At the r2SCAN+rVV10 level, an SnS-type monolayer of SnSe (at +2% strain along the armchair axis with the other axis held, uniform polarization reversal at fixed lattice, s is the path length over all atoms) (remark: not checked against measurements) shows a total energy at path coordinate s = 0.12 Å referenced to the starting point of 15.8 meV per 4-atom cell, a total energy at path coordinate s = 0.26 Å referenced to the starting point of 66.1 meV per 4-atom cell, a total energy at path coordinate s = 0.43 Å referenced to the starting point of 97.8 meV per 4-atom cell, a total energy at path coordinate s = 0.57 Å referenced to the starting point of 87.6 meV per 4-atom cell and a total energy at path coordinate s = 0.69 Å referenced to the starting point of 80.8 meV per 4-atom cell.